Relaxed structures from a DFT study of an O vacancy near the interface of orthorhombic Hf0.5Zr0.5O2(100) on amorphous Al2O3

They can include metastable forms and reference structures, such as a clean host or a free molecule. Learned potentials proposed many of the starting structures, and made any amorphous part.

A periodic cell (Al54Hf25O180Zr25, charge +1, net moment 1 μB), relaxed in r2SCAN:
284
Lattice="11.3069 0 0 0.0483 11.343 0 0 0 24.4208" pbc="T T T"
O 6.193 1.587 0.092
O 7.1 3.961 0.062
O 3.615 8.184 0.106
O 7.51 8.697 0.107
O 4.478 10.772 0.086
O 1.392 3.404 0.17
O 4.683 4.476 0.214
O 8.614 6.122 0.155
O 10.069 10.088 0.375
O 8.942 2.17 0.464
O 11.12 6.45 0.514
O 1.795 10.985 0.528
Zr 6.411 11.089 0.931
Zr 4.132 6.384 1.043
Zr 1.9 1.641 1.14
Zr 8.856 4.26 1.144
Zr 11.085 8.324 1.22
Hf 1.067 5.065 1.413
Hf 9.857 0.621 1.54
Hf 5.53 3.039 1.454
Hf 7.534 7.218 1.495
Hf 3.236 9.732 1.452
O 3.776 1.816 1.806
O 8.156 10.945 1.961
O 10.641 4.027 2.063
O 1.531 8.596 2.062
O 5.915 6.169 2.222
O 9.428 7.925 2.413
O 0.396 1.139 2.498
O 2.784 5.64 2.525
O 5.072 10.214 2.468
O 7.296 3.413 2.565
O 6.055 1.214 2.7
O 3.849 8 2.728
O 1.618 3.395 2.786
O 8.357 5.675 2.791
O 10.559 10.278 2.856
O 0.358 6.399 3.103
O 7.077 8.54 3.103
O 2.627 10.94 3.122
O 9.373 1.765 3.208
O 4.861 3.936 3.216
Zr 4.333 0.648 3.713
Zr 8.784 9.665 3.698
Zr 11.129 2.896 3.778
Zr 2.096 7.434 3.781
Zr 6.573 5.134 3.857
Hf 7.538 1.851 4.068
Hf 3.054 4.09 4.107
Hf 9.864 6.379 4.068
Hf 5.306 8.663 4.078
Hf 0.787 10.903 4.094
O 3.152 2.025 4.628
O 0.922 8.864 4.646
O 7.697 11.121 4.624
O 9.98 4.345 4.66
O 5.418 6.62 4.693
O 0.127 1.284 5.137
O 2.391 5.83 5.131
O 9.195 8.104 5.09
O 4.667 10.398 5.125
O 6.917 3.539 5.193
O 5.78 1.312 5.366
O 1.285 3.561 5.41
O 8.071 5.842 5.383
O 3.53 8.137 5.382
O 10.346 10.38 5.437
O 8.823 2.03 5.831
O 4.321 4.297 5.845
O 11.105 6.574 5.819
O 6.599 8.857 5.808
O 2.063 11.085 5.845
Zr 1.929 1.794 6.403
Zr 8.726 4.093 6.408
Zr 4.205 6.375 6.399
Zr 10.986 8.64 6.397
Zr 6.489 10.911 6.378
Hf 9.962 0.623 6.724
Hf 5.473 2.882 6.735
Hf 0.946 5.154 6.719
Hf 7.742 7.432 6.705
Hf 3.243 9.707 6.739
O 3.768 1.711 7.298
O 10.561 4 7.309
O 6.06 6.267 7.251
O 1.515 8.594 7.307
O 8.299 10.821 7.307
O 2.71 5.671 7.721
O 0.436 1.114 7.755
O 7.236 3.422 7.777
O 9.497 7.961 7.766
O 5.033 10.207 7.811
O 6.134 1.16 8.028
O 8.429 5.681 8.001
O 3.886 7.966 8.004
O 1.591 3.397 8.052
O 10.626 10.208 8.051
O 9.376 1.786 8.487
O 4.873 3.984 8.493
O 0.352 6.302 8.472
O 7.14 8.517 8.47
O 2.668 10.799 8.523
Zr 4.376 0.589 9.041
Zr 11.082 2.888 9.047
Zr 6.586 5.182 9.014
Zr 2.106 7.395 9.004
Zr 8.814 9.725 9.077
Hf 9.851 6.415 9.341
Hf 0.802 10.822 9.305
Hf 7.566 1.896 9.397
Hf 3.072 4.018 9.358
Hf 5.353 8.596 9.403
O 5.323 6.553 9.828
O 3.167 1.973 9.925
O 0.894 8.8 9.944
O 10.054 4.406 10.014
O 7.717 11.21 9.963
O 2.404 5.737 10.249
O 0.147 1.202 10.326
O 6.974 3.617 10.378
O 9.278 8.135 10.427
O 4.717 10.347 10.533
O 8.021 5.929 10.559
O 5.722 1.371 10.708
O 1.279 3.483 10.722
O 3.482 8.081 10.679
O 10.326 10.434 10.674
O 6.774 8.919 11.024
O 8.871 2.091 11.145
O 4.317 4.234 11.232
O 11.048 6.636 11.25
O 2.055 10.912 11.223
Zr 1.885 1.568 11.525
Zr 4.046 6.274 11.635
Zr 11.03 8.73 11.644
Zr 8.595 4.219 11.664
Zr 6.53 10.896 11.697
Hf 0.759 5.052 11.894
Hf 7.832 7.443 11.964
Hf 10.012 0.728 12.063
Hf 3.388 9.566 12.121
Hf 5.332 2.756 12.225
O 5.876 6.826 12.327
O 8.462 10.799 12.647
O 10.416 4.125 12.675
O 2.281 5.989 12.723
O 3.418 1.964 12.765
O 1.436 8.604 12.838
O 0.396 1.633 12.932
O 7.095 3.417 12.991
O 8.301 5.77 13.135
O 6.111 0.924 13.21
O 9.462 8.198 13.236
O 5.239 9.774 13.201
O 10.927 10.364 13.31
O 3.783 7.724 13.451
O 9.441 1.964 13.883
O 1.348 3.9 13.865
Al 5.576 7.734 13.877
O 2.885 10.457 13.908
Al 10.969 2.977 13.954
Al 9.257 9.896 14.022
O 4.399 3.81 14.107
Al 2.075 7.177 14.081
Al 2.871 2.922 14.166
Al 1.213 9.924 14.254
Al 7.941 2.724 14.357
O 0.258 6.407 14.504
Al 6.506 0.266 14.803
Al 7.66 5.704 14.783
O 5.904 6.056 14.786
Al 10.113 7.386 14.792
Al 4.28 9.949 14.982
Al 4.444 5.153 15.209
O 7.959 10.499 15.174
O 2.738 5.811 15.328
O 1.631 8.435 15.327
O 8.13 4.121 15.43
Al 0.957 4.976 15.409
O 7.077 1.752 15.473
O 5.412 8.534 15.454
O 10.189 9.057 15.483
O 2.307 2.191 15.564
O 10.821 3.851 15.597
O 8.839 6.651 15.744
O 0.831 11.002 15.676
O 5.164 11.291 15.785
Al 1.663 0.967 16.526
O 3.324 9.909 16.505
Al 9.397 3.939 16.694
Al 11.129 9.975 16.681
Al 8.295 10.257 16.92
O 4.43 4.861 16.953
Al 6.157 8.133 17.013
Al 2.291 8.632 16.976
Al 7.354 1.944 17.175
O 1.179 5.222 17.231
O 9.101 2.288 17.316
O 7.884 8.617 17.349
O 6.653 6.433 17.426
Al 2.928 5.635 17.523
O 9.869 10.874 17.467
Al 4.391 11 17.471
O 7.334 0.235 17.698
Al 8.57 6.877 17.701
O 2.82 0.636 17.828
O 0.476 1.387 17.783
O 6.467 3.205 17.831
O 3.146 7.354 17.78
Al 5.939 4.83 17.901
O 0.828 9.181 17.879
O 5.367 9.398 17.928
O 9.041 5.077 17.989
O 10.361 7.175 18.241
Al 10.117 1.16 18.282
Al 0.219 5.854 18.594
O 5.103 0.317 18.967
Al 1.674 1.085 19.174
O 3.137 5.333 19.326
Al 0.082 8.329 19.327
Al 6.926 0.091 19.422
O 1.242 6.981 19.491
Al 5.028 9.198 19.615
O 5.878 4.913 19.665
O 8.005 6.8 19.706
O 10.22 2.133 19.803
O 1.703 2.839 19.757
O 10.874 4.746 19.797
Al 3.085 7.229 19.784
O 3.25 9.189 19.847
O 8.828 0.187 19.946
O 5.018 7.462 19.875
Al 9.064 5.13 19.972
O 0.551 11.19 19.986
O 9.853 8.9 20.142
O 6.839 1.615 20.332
O 4.474 2.822 20.335
O 8.128 3.702 20.314
Al 3.079 3.869 20.265
Al 6.329 6.434 20.335
O 6.442 10.021 20.34
Al 4.477 1.068 20.423
Al 0.113 3.212 20.425
O 2.798 0.53 20.487
Al 6.291 3.363 20.491
Al 8.617 1.982 20.631
Al 2.079 10.236 20.743
Al 10.271 10.592 20.657
O 0.847 8.934 20.978
Al 8.918 7.702 21.145
O 9.32 5.995 21.574
O 3.051 7.169 21.807
O 2.534 4.296 21.949
O 5.022 0.296 21.953
O 7.747 8.709 22.035
O 0.231 2.769 22.134
O 6.431 6.242 22.075
Al 6.337 10.299 22.093
O 6.251 3.499 22.294
O 8.75 2.052 22.395
O 0.469 6.354 22.442
Al 0.28 8.113 22.415
O 2.791 10.105 22.417
O 10.295 10.578 22.407
O 5.303 8.897 22.541
Al 2.131 5.903 22.643
Al 3.6 8.56 22.799
Al 1.807 2.985 22.926
O 9.873 7.994 22.906
Al 3.659 0.148 23.093
Al 6.589 7.775 23.103
Al 10.059 6.002 23.296
O 2.737 1.597 23.391
Al 7.321 2.475 23.421
Al 10.191 2.471 23.411
Al 6.05 4.968 23.401
Al 8.846 9.589 23.404
O 7.441 10.881 23.376
O 10.029 4.224 23.776
O 0.816 8.944 23.834
Al 0.245 10.686 23.82
O 11.137 1.106 24.24
O 5.911 6.682 24.325
O 2.406 5.838 24.375

A periodic cell (Al54Hf25O180Zr25), relaxed in r2SCAN:
284
Lattice="11.3069 0 0 0.0483 11.343 0 0 0 24.4208" pbc="T T T"
O 7.107 3.952 0.009
O 6.187 1.589 0.073
O 3.618 8.179 0.109
O 7.514 8.682 0.1
O 4.477 10.775 0.076
O 1.404 3.394 0.167
O 4.686 4.471 0.204
O 8.622 6.11 0.167
O 10.071 10.073 0.384
O 8.975 2.169 0.492
O 11.129 6.445 0.516
O 1.795 10.976 0.523
Zr 6.413 11.092 0.915
Zr 4.137 6.38 1.035
Zr 1.905 1.627 1.132
Zr 8.852 4.245 1.142
Zr 11.092 8.313 1.227
Hf 5.531 3.041 1.445
Hf 1.075 5.061 1.409
Hf 3.244 9.736 1.45
Hf 9.864 0.618 1.544
Hf 7.542 7.217 1.494
O 3.78 1.827 1.795
O 8.154 10.95 1.953
O 10.644 4.049 2.064
O 1.535 8.612 2.068
O 5.913 6.186 2.218
O 9.429 7.929 2.414
O 0.401 1.15 2.495
O 7.292 3.426 2.544
O 2.786 5.654 2.525
O 5.079 10.224 2.456
O 6.058 1.227 2.695
O 3.849 8.016 2.741
O 1.621 3.412 2.792
O 8.357 5.681 2.801
O 10.558 10.288 2.874
O 0.364 6.426 3.102
O 7.081 8.55 3.098
O 2.632 10.964 3.109
O 9.379 1.78 3.207
O 4.861 3.952 3.207
Zr 4.337 0.665 3.712
Zr 8.779 9.676 3.704
Zr 11.131 2.914 3.779
Zr 2.1 7.453 3.79
Zr 6.572 5.153 3.86
Hf 7.545 1.868 4.064
Hf 3.059 4.113 4.111
Hf 9.869 6.397 4.072
Hf 5.314 8.682 4.081
Hf 0.794 10.922 4.099
O 3.164 2.051 4.623
O 7.708 11.147 4.617
O 9.986 4.367 4.656
O 5.43 6.641 4.702
O 0.948 8.888 4.662
O 0.138 1.307 5.131
O 2.403 5.857 5.147
O 9.208 8.125 5.09
O 4.676 10.42 5.109
O 6.925 3.559 5.179
O 5.789 1.339 5.369
O 1.298 3.59 5.419
O 8.075 5.864 5.394
O 3.55 8.158 5.411
O 10.369 10.4 5.453
O 8.837 2.059 5.821
O 4.335 4.335 5.844
O 11.121 6.599 5.825
O 6.619 8.889 5.793
O 2.083 11.116 5.837
Zr 1.937 1.823 6.409
Zr 8.739 4.117 6.41
Zr 4.216 6.405 6.42
Zr 11.006 8.664 6.421
Zr 6.489 10.938 6.385
Hf 9.966 0.648 6.728
Hf 5.478 2.914 6.737
Hf 0.972 5.193 6.738
Hf 7.754 7.466 6.711
Hf 3.243 9.737 6.759
O 3.774 1.764 7.288
O 10.577 4.058 7.301
O 6.057 6.323 7.279
O 1.53 8.624 7.342
O 8.3 10.862 7.3
O 0.44 1.151 7.746
O 7.236 3.465 7.757
O 2.736 5.71 7.763
O 9.507 7.984 7.757
O 5.029 10.257 7.788
O 6.132 1.21 8.036
O 8.433 5.717 8.009
O 1.603 3.447 8.064
O 3.906 7.997 8.071
O 10.615 10.241 8.066
O 7.139 8.572 8.448
O 9.382 1.853 8.463
O 4.88 4.049 8.508
O 0.389 6.341 8.493
O 2.665 10.856 8.508
Zr 4.378 0.639 9.048
Zr 11.089 2.938 9.05
Zr 6.602 5.222 9.025
Zr 2.148 7.425 9.086
Zr 8.782 9.768 9.1
Hf 9.883 6.44 9.332
Hf 0.802 10.863 9.306
Hf 7.581 1.958 9.389
Hf 3.076 4.076 9.385
Hf 5.372 8.637 9.458
O 3.165 2.033 9.908
O 7.742 11.3 9.938
O 10.04 4.433 9.983
O 5.477 6.629 9.973
O 0.917 8.837 9.97
O 0.133 1.251 10.306
O 2.414 5.771 10.326
O 7.022 3.68 10.359
O 9.304 8.16 10.394
O 4.739 10.399 10.481
O 8.063 5.971 10.57
O 5.708 1.439 10.732
O 1.281 3.545 10.739
O 10.333 10.46 10.675
O 3.538 8.122 10.788
O 6.881 9.04 10.981
O 8.874 2.137 11.138
O 2.045 10.982 11.168
O 4.359 4.278 11.276
O 11.041 6.661 11.276
Zr 1.871 1.63 11.511
Zr 11.031 8.759 11.648
Zr 8.64 4.246 11.679
Zr 6.524 10.997 11.697
Zr 4.146 6.269 11.778
Hf 7.846 7.463 11.896
Hf 0.836 5.133 11.958
Hf 9.999 0.752 12.054
Hf 3.383 9.705 12.14
Hf 5.336 2.801 12.311
O 5.976 7.195 12.538
O 8.449 10.838 12.627
O 3.418 1.938 12.739
O 10.451 4.146 12.661
O 2.292 6.2 12.759
O 0.397 1.637 12.925
O 1.372 8.686 12.864
O 7.117 3.541 13.004
O 8.362 5.844 13.127
O 5.188 10.151 13.114
O 6.325 1.101 13.234
O 9.329 8.258 13.248
O 10.878 10.408 13.319
O 9.432 1.948 13.838
O 1.397 3.919 13.813
O 3.671 8.223 13.784
Al 10.971 2.976 13.93
O 2.787 10.631 13.888
Al 9.229 9.957 14.02
Al 5.249 7.26 14.142
Al 2.861 2.841 14.183
O 4.452 3.587 14.202
Al 2.035 7.282 14.156
Al 1.171 10.009 14.246
Al 7.881 2.619 14.307
O 0.205 6.407 14.455
Al 6.452 0.255 14.796
Al 7.816 5.563 14.784
Al 10.082 7.411 14.779
Al 4.254 9.818 14.842
Al 4.427 5.14 15.022
O 6.127 5.847 14.959
O 7.925 10.506 15.159
O 8.251 3.99 15.4
Al 0.934 4.984 15.399
O 2.613 5.811 15.392
O 1.43 8.491 15.383
O 5.637 8.486 15.351
O 7.048 1.722 15.519
O 10.101 9.074 15.484
O 2.203 2.204 15.58
O 10.865 3.799 15.575
O 0.759 11.021 15.694
O 5.106 11.217 15.721
O 8.883 6.603 15.76
O 3.352 9.771 16.418
Al 1.607 0.957 16.531
Al 9.458 3.863 16.702
Al 11.118 9.918 16.673
O 4.414 4.875 16.846
Al 8.31 10.238 16.895
Al 6.231 8.105 16.973
Al 2.241 8.613 16.98
Al 7.354 1.934 17.199
O 1.113 5.181 17.246
O 9.108 2.241 17.355
Al 2.894 5.609 17.411
O 7.932 8.597 17.354
Al 4.372 10.913 17.389
O 6.674 6.434 17.498
O 9.875 10.838 17.483
O 7.339 0.205 17.691
Al 8.585 6.835 17.707
O 2.78 0.528 17.787
O 0.462 1.386 17.816
Al 5.891 4.828 17.835
O 3.082 7.322 17.77
O 6.462 3.199 17.859
O 0.811 9.177 17.916
O 5.373 9.336 17.876
O 9.086 5.03 17.982
Al 10.112 1.106 18.316
O 10.358 7.152 18.267
Al 0.205 5.819 18.616
O 5.078 0.24 18.922
Al 1.671 1.042 19.166
O 3.116 5.293 19.261
Al 0.074 8.299 19.344
Al 6.913 0.042 19.396
O 1.224 6.947 19.525
O 5.838 4.899 19.625
Al 5.01 9.172 19.563
O 8.018 6.759 19.718
Al 3.073 7.182 19.729
O 10.204 2.096 19.833
O 1.696 2.795 19.764
O 10.868 4.714 19.832
O 3.232 9.161 19.811
O 4.996 7.442 19.863
O 8.815 0.153 19.957
Al 9.06 5.095 19.981
O 0.541 11.17 19.998
Al 3.07 3.846 20.224
O 9.848 8.871 20.162
O 6.815 1.578 20.299
O 4.457 2.781 20.277
O 8.106 3.672 20.303
Al 6.316 6.41 20.291
O 6.426 9.977 20.32
Al 4.48 1.026 20.378
Al 0.108 3.172 20.432
Al 6.264 3.342 20.41
O 2.803 0.492 20.466
Al 8.593 1.952 20.63
Al 2.079 10.203 20.73
Al 10.265 10.562 20.666
O 0.84 8.919 20.991
Al 8.913 7.667 21.149
O 9.312 5.963 21.594
O 3.054 7.148 21.807
O 5.024 0.276 21.927
O 2.534 4.275 21.926
O 6.422 6.234 22.044
O 7.749 8.694 22.031
O 0.223 2.746 22.145
Al 6.336 10.27 22.073
O 6.202 3.493 22.239
O 8.719 2.043 22.401
Al 0.28 8.09 22.423
O 2.798 10.082 22.405
O 10.28 10.561 22.416
O 0.47 6.332 22.45
O 5.303 8.882 22.548
Al 2.135 5.882 22.63
Al 3.602 8.536 22.791
Al 1.806 2.969 22.916
O 9.872 7.973 22.913
Al 3.662 0.133 23.068
Al 6.588 7.756 23.087
Al 10.062 5.984 23.3
O 2.737 1.58 23.377
Al 7.255 2.484 23.355
Al 10.174 2.456 23.418
Al 6.038 4.963 23.364
Al 8.846 9.572 23.404
O 7.43 10.862 23.366
O 10.034 4.211 23.78
O 0.815 8.932 23.837
Al 0.239 10.671 23.82
O 11.137 1.089 24.235
O 5.913 6.663 24.307
O 2.414 5.825 24.367

A periodic cell (Al54Hf25O180Zr25, charge +2), relaxed in HSE06:
284
Lattice="11.3069 0 0 0.0483 11.343 0 0 0 24.4208" pbc="T T T"
O 6.21 1.584 0.108
O 7.107 3.959 0.079
O 3.621 8.171 0.114
O 7.523 8.675 0.097
O 4.484 10.768 0.09
O 1.393 3.385 0.187
O 4.698 4.484 0.229
O 8.628 6.103 0.171
O 10.07 10.074 0.386
O 8.946 2.177 0.462
O 11.133 6.455 0.519
O 1.799 10.984 0.525
Zr 6.409 11.096 0.932
Zr 4.145 6.375 1.044
Zr 1.911 1.625 1.139
Zr 8.867 4.253 1.146
Zr 11.096 8.314 1.218
Hf 1.075 5.061 1.415
Hf 9.862 0.618 1.542
Hf 5.539 3.037 1.461
Hf 7.547 7.214 1.492
Hf 3.239 9.728 1.453
O 3.775 1.821 1.821
O 8.151 10.957 1.963
O 10.643 4.048 2.08
O 1.526 8.613 2.074
O 5.918 6.197 2.236
O 9.443 7.93 2.416
O 0.405 1.149 2.493
O 2.791 5.65 2.521
O 5.074 10.223 2.468
O 7.301 3.42 2.569
O 6.053 1.221 2.711
O 3.845 8.011 2.74
O 1.619 3.406 2.798
O 8.361 5.677 2.797
O 10.547 10.302 2.872
O 0.374 6.419 3.102
O 7.09 8.557 3.095
O 2.639 10.959 3.116
O 9.389 1.786 3.2
O 4.877 3.96 3.214
Zr 4.337 0.646 3.707
Zr 8.78 9.665 3.684
Zr 11.137 2.899 3.769
Zr 6.583 5.137 3.847
Zr 2.101 7.438 3.774
Hf 7.553 1.854 4.062
Hf 3.068 4.095 4.101
Hf 9.877 6.384 4.063
Hf 5.318 8.663 4.074
Hf 0.795 10.907 4.091
O 3.192 2.037 4.645
O 7.733 11.129 4.637
O 10.018 4.357 4.677
O 5.457 6.632 4.71
O 0.956 8.875 4.661
O 0.155 1.295 5.13
O 2.416 5.839 5.119
O 9.218 8.117 5.083
O 4.692 10.403 5.123
O 6.939 3.547 5.181
O 5.807 1.311 5.373
O 1.312 3.562 5.415
O 8.092 5.845 5.384
O 3.554 8.139 5.393
O 10.387 10.386 5.452
O 8.856 2.053 5.82
O 4.349 4.321 5.841
O 11.134 6.598 5.817
O 6.629 8.88 5.8
O 2.098 11.108 5.841
Zr 1.952 1.798 6.39
Zr 8.747 4.096 6.389
Zr 4.226 6.379 6.384
Zr 11.011 8.648 6.387
Zr 6.509 10.913 6.367
Hf 9.983 0.634 6.713
Hf 5.487 2.888 6.718
Hf 0.968 5.164 6.701
Hf 7.761 7.441 6.69
Hf 3.262 9.718 6.735
O 3.776 1.746 7.324
O 10.574 4.042 7.33
O 6.067 6.305 7.273
O 1.531 8.629 7.33
O 8.31 10.854 7.318
O 0.455 1.132 7.743
O 7.245 3.438 7.744
O 2.724 5.7 7.697
O 9.518 7.971 7.748
O 5.05 10.229 7.812
O 6.138 1.178 8.032
O 8.442 5.687 7.992
O 3.914 7.975 8.023
O 1.612 3.415 8.051
O 10.634 10.222 8.052
O 9.406 1.823 8.473
O 4.901 4.024 8.491
O 0.402 6.321 8.478
O 7.167 8.547 8.461
O 2.695 10.829 8.525
Zr 4.393 0.607 9.033
Zr 11.107 2.9 9.024
Zr 6.606 5.187 8.98
Zr 2.139 7.406 8.989
Zr 8.825 9.741 9.056
Hf 3.098 4.021 9.344
Hf 9.892 6.406 9.303
Hf 0.821 10.825 9.289
Hf 7.59 1.908 9.369
Hf 5.38 8.614 9.401
O 5.432 6.588 9.913
O 3.221 1.999 9.957
O 10.126 4.418 10.05
O 0.93 8.809 9.964
O 7.756 11.237 9.968
O 2.528 5.765 10.218
O 0.178 1.212 10.303
O 7.062 3.645 10.317
O 9.313 8.134 10.381
O 8.084 5.917 10.527
O 4.756 10.359 10.548
O 5.76 1.396 10.716
O 1.316 3.507 10.711
O 3.523 8.091 10.685
O 10.346 10.433 10.665
O 6.855 8.97 11.013
O 8.903 2.107 11.135
O 2.088 10.935 11.221
O 4.396 4.274 11.281
O 11.044 6.652 11.26
Zr 1.888 1.584 11.503
Zr 8.602 4.184 11.648
Zr 4.06 6.288 11.632
Zr 11.047 8.731 11.614
Zr 6.564 10.92 11.669
Hf 7.864 7.399 11.835
Hf 0.709 5.028 11.896
Hf 10.028 0.728 12.05
Hf 3.386 9.577 12.115
Hf 5.296 2.722 12.273
O 5.948 7.033 12.425
O 10.382 4.126 12.709
O 2.254 5.98 12.668
O 8.461 10.845 12.66
O 3.384 1.968 12.781
O 1.422 8.605 12.824
O 0.403 1.646 12.903
O 7.105 3.367 12.973
O 8.224 5.783 13.106
O 6.053 0.875 13.211
O 9.309 8.213 13.231
O 5.249 9.69 13.25
O 10.921 10.336 13.288
O 3.709 7.675 13.436
O 9.467 1.931 13.88
O 1.324 3.906 13.859
Al 5.392 7.727 13.94
O 2.887 10.431 13.909
Al 10.973 2.963 13.967
Al 9.259 9.916 14.013
Al 2.016 7.144 14.057
Al 2.83 2.91 14.186
O 4.379 3.765 14.154
Al 7.963 2.68 14.34
Al 1.209 9.894 14.255
O 0.209 6.404 14.484
Al 6.488 0.227 14.799
Al 7.618 5.638 14.768
O 5.856 6.049 14.77
Al 10.048 7.374 14.768
Al 4.266 9.959 15.001
Al 4.398 5.128 15.228
O 7.923 10.434 15.16
O 2.699 5.79 15.287
O 1.626 8.409 15.315
O 7.106 1.699 15.447
O 8.135 4.081 15.407
Al 0.931 4.977 15.412
O 10.181 9.037 15.444
O 5.43 8.524 15.48
O 2.219 2.172 15.556
O 10.81 3.84 15.603
O 8.757 6.652 15.699
O 0.817 10.969 15.669
O 5.151 11.284 15.799
Al 1.621 0.942 16.539
O 3.318 9.882 16.512
Al 9.386 3.901 16.701
Al 11.108 9.945 16.668
Al 8.266 10.23 16.916
O 4.389 4.863 16.968
Al 2.272 8.607 16.97
Al 6.139 8.112 17.06
Al 7.345 1.922 17.155
O 1.163 5.225 17.23
O 9.087 2.259 17.333
O 6.628 6.41 17.436
O 7.863 8.592 17.36
O 9.842 10.84 17.438
Al 4.369 10.987 17.488
Al 2.899 5.623 17.576
O 7.313 0.215 17.687
O 6.453 3.206 17.749
Al 8.546 6.854 17.71
O 2.795 0.62 17.824
O 0.438 1.332 17.804
O 3.134 7.341 17.783
Al 5.91 4.811 17.906
O 0.808 9.157 17.864
O 9.043 5.066 17.97
O 5.351 9.391 17.951
O 10.337 7.168 18.236
Al 10.075 1.107 18.325
Al 0.189 5.848 18.588
O 5.089 0.325 18.967
Al 1.651 1.063 19.181
Al 0.07 8.318 19.325
Al 6.904 0.091 19.412
O 3.122 5.322 19.356
O 1.227 6.97 19.479
Al 5.023 9.178 19.64
O 5.869 4.881 19.668
O 7.998 6.771 19.709
O 10.22 2.137 19.815
O 1.698 2.823 19.761
O 10.863 4.738 19.794
Al 3.069 7.224 19.804
O 8.855 0.193 19.896
O 5.017 7.441 19.876
O 3.247 9.168 19.866
Al 9.059 5.121 19.981
O 0.542 11.165 20
O 9.846 8.883 20.148
O 6.85 1.609 20.327
O 8.117 3.699 20.317
Al 3.071 3.85 20.286
Al 6.322 6.404 20.34
O 6.432 10.029 20.347
Al 4.455 1.052 20.431
O 4.469 2.807 20.364
Al 0.113 3.209 20.431
O 2.783 0.509 20.485
Al 6.287 3.349 20.527
Al 8.621 1.987 20.631
Al 10.267 10.57 20.664
Al 2.07 10.216 20.752
O 0.839 8.916 20.98
Al 8.915 7.687 21.154
O 9.319 5.986 21.579
O 3.042 7.16 21.814
O 5.005 0.286 21.957
O 2.523 4.283 21.961
O 7.742 8.7 22.03
O 0.23 2.767 22.141
O 6.426 6.229 22.079
Al 6.323 10.293 22.103
O 6.263 3.49 22.32
O 8.752 2.046 22.397
Al 0.271 8.104 22.42
O 2.785 10.09 22.425
O 10.276 10.559 22.413
O 0.468 6.347 22.453
O 5.298 8.882 22.537
Al 2.127 5.893 22.653
Al 3.597 8.547 22.806
Al 1.799 2.974 22.94
O 9.866 7.979 22.907
Al 3.647 0.135 23.101
Al 6.589 7.766 23.1
Al 10.062 5.995 23.301
O 2.732 1.588 23.404
Al 7.341 2.475 23.443
Al 10.193 2.467 23.413
Al 6.063 4.965 23.417
Al 8.839 9.572 23.407
O 7.422 10.861 23.391
O 10.035 4.219 23.789
O 0.805 8.939 23.839
Al 0.231 10.675 23.823
O 11.129 1.092 24.241
O 5.924 6.675 24.332
O 2.42 5.824 24.381
